Simulation summary

Calculations on Zn substituting for Pt in L12 Pt3In (Pm-3m) (1 in 24) with HSE06 hybrid DFT yield a D(E) averaged from about 0.4 eV below to about 0.4 eV above EF of 0.461 states/eV per atom.
With rVV10, we obtain for a two-dimensional (2D) nanosheet of MoNbS3Se (Cm) (1-layer) an average distance from each atom to its closest neighbor of 2.479 Å, a height difference Δz between the highest and lowest atoms of 3.529 Å, a cell length a of 3.328 Å and a b lattice parameter of 11.53 Å.
With DFT (PBEsol), we obtain for a neutral Ga-on-Al antisite (Ga_Al) in Sc2Ru4GaAl intermetallic (P4/mmm) (supercell size: 32 atoms, reference: pure elements) a defect formation energy of 0.5 eV.
Calculations on the (101) surface of Y5Sc4In4 (I4/m) (4.4 Å film) with HSE06 hybrid DFT yield a D(E) averaged from about 0.2 eV below to about 0.2 eV above EF of 0.549 states/eV per atom.
Calculations on a two-dimensional (2D) nanosheet of tantalum molybdenum sulfide (Ta2Mo3S10) (Cm) (2-layer stack) with HISS yield a work function Φ of 6.3 eV.
Calculations on a C49 titanium disilicide(110) slab (Cmcm) (film thickness 10.2 Å) with r2SCAN meta-GGA yield an average distance from each atom to its closest neighbor of 2.461 Å, a geometric slab thickness excluding atomic radii of 9.108 Å and a shortest nearest-neighbor distance of 2.370 Å.
With r2SCAN+rVV10, we obtain for an As-on-Te substitution (As_Te) (site 2 of 4) in MoWS2Te2 (Pm) (sublattice concentration 1/8) a computed largest Eg near the Fermi energy of 0.239 eV and a computed energy of the lowest unoccupied state relative to the highest occupied state of 0.000 eV.
With HSE06 hybrid DFT, we obtain for the (010) face of TaNb2 intermetallic (Cmmm) (film thickness 13.9 Å) (remark: doubtful: it includes the strain energy of another functional's geometry) a surface energy σ of 2.5 J/m².
Calculations on Fe2Pd6Ag intermetallic (C2/m) with PET-OMat-S (machine-learned potential) yield a formation energy per atom of -0.1 eV/atom.
With DFT (PBEsol), we obtain for HgCd2Se2Te (Cm) (remark: without LO-TO splitting) a highest phonon wavenumber at q = 0 (without LO–TO splitting) of 185 1/cm.
Calculations on Ta5Nb3W8 (Cmm2) with SG4 yield a D(E) averaged from about 0.4 eV below to about 0.4 eV above EF of 0.771 states/eV per atom.
Calculations on SnHfGe2O8 (Cmmm) with DFT-LDA yield an effective mass of electrons of 0.29 m₀.